First-principles data

We ran DFT-PBE on VTaSi2 (space group P-6m2) (remark: doubtful) and found that its mean density of states in a window of roughly ±0.2 eV centred on E_F is 0.832 states/eV per atom, its spin polarization around the Fermi energy is 21.98 % and its maximum local spin moment is 0.762 μB.
We ran AM05 on Ag2CuAl (space group I-4m2) and found that its mean density of states in a window of roughly ±0.2 eV centred on E_F is 0.300 states/eV per atom and its average v_F is 10.10 10⁵ m/s.
We ran optB88-vdW on Ba2N (dibarium nitride) (space group R-3m) and found that its mean density of states in a window of roughly ±0.2 eV centred on E_F is 0.599 states/eV per atom and its average v_F is 2.935 10⁵ m/s.
When TaZr2NbN4 (space group P-6m2) is calculated with DFT-PBEsol, the mean density of states in a window of roughly ±0.2 eV centred on E_F is 0.370 states/eV per atom, the isotropic shear modulus μ (Hill approximation) is 173.2 GPa, the Young's modulus (Voigt–Reuss–Hill average) is 436.8 GPa, the single-crystal elastic constant C11 is 552.0 GPa, the single-crystal elastic constant C12 is 184.3 GPa and the single-crystal elastic constant C13 is 167.9 GPa.